First-principles data

* Ti$_{5}$Sb$_{3}$N in P6$_{3}$/mcm, hexagonal: r²SCAN calculated band gap 0.00 eV